Calculated properties

Ta₂O₅ (space group Cmmm, No. 65) (+0.5% biaxial strain in the (100) plane) was studied in r²SCAN (remark: doubtful), where its conduction-band effective mass equals 0.43 m0.
Within GFN1-xTB (tight binding), 24R-SiC (+3.6% shear strain between [0001] and [1-100]) is found to have a calculated direct band gap of 2.747 eV. As measured, unstrained SiC (cubic, F-43m) has a smallest direct gap of 6.0 eV (300 K).
Within PET-OMAD-S+D3(BJ) (machine-learned potential), ordered SnS₁.₂₅Se₀.₇₅ (space group Cm, No. 8) is found to have a Voigt–Reuss–Hill shear modulus of 23.56 GPa, a Hill-averaged Young's modulus of 59.83 GPa and a Hill-averaged Poisson ratio of 0.270.
Within GGA-PBEsol, Al₃GaZnMgO₈ (space group R3m, No. 160) (-0.8% biaxial strain in the (0001) plane) is found to have a conduction-band effective mass of 0.33 m0.
Within PBE+U, FeCa₂Ge₂O₇ (space group P4̄2₁m, No. 113) is found to have a largest atomic spin magnetic moment of 3.710 μ_B.
Within GGA-PBEsol, Hf₂PbBaO₆ (space group Pmm2, No. 25) (+0.8% uniaxial strain along [001]) (remark: without LO-TO splitting) is found to have a top zone-centre optical mode of 744 cm⁻¹.
Within GGA-PBE, NbTa₂CN₂ (space group Imm2, No. 44) (+1% biaxial strain in the (001) plane) is found to have a calculated VBM–CBM gap of 0.00 eV.
Within r²SCAN, double perovskite Ba2ScNbO6 (space group Fm-3m) is found to have a heat of formation of -3.47 eV atom⁻¹.
Within r²SCAN, zinc-blende AlSb (+1.5% biaxial strain in the (111) plane) is found to have an E_strained − E_unstrained of 4.617 meV per atom and a mean in-plane stress σ∥ (positive = tensile) of 1.790 GPa.
W₃TaSe₈ (space group Pmm2, No. 25) was studied in DFT-LDA (remark: doubtful), where its density of electronic states g(E) within roughly 0.4 eV on either side of the Fermi level equals 0.261 states/eV per atom.
CoSbO₄ (space group I4̄m2, No. 119) (-0.8% biaxial strain in the (100) plane) was studied in DFT-LDA, where its density of electronic states g(E) within roughly 0.2 eV on either side of the Fermi level equals 0.413 states/eV per atom and its spin polarization around the Fermi energy equals -52.48 %.
A sheet of ZrPtS2Se2 was studied in GFN1-xTB (tight binding) (remark: doubtful), where its conduction-band effective mass equals 0.73 m0.
Within DFT-LDA, TiSc₃N₄ (space group Pm3̄m, No. 221) is found to have a density of electronic states g(E) within roughly 0.2 eV on either side of the Fermi level of 0.168 states/eV per atom.
TiSnPb₂O₆ (space group P4/mmm, No. 123) (at 3 GPa) was studied in DFT-LDA, where its volume per atom equals 12.4 Å³ per atom.
Within GGA-PBEsol, SiSn (space group Cm) (+1% biaxial strain in the (001) plane) is found to have an E_strained − E_unstrained of 1.787 meV per atom and a mean in-plane stress σ∥ (positive = tensile) of 1.081 GPa.
K2HF (space group P4/mmm) (+3% biaxial strain in the (110) plane) was studied in GGA-PBEsol, where its hole conductivity effective mass (directional harmonic mean) equals 1.253 m0, its E_strained − E_unstrained equals 5.316 meV per atom and its mean in-plane stress σ∥ (positive = tensile) equals 1.319 GPa.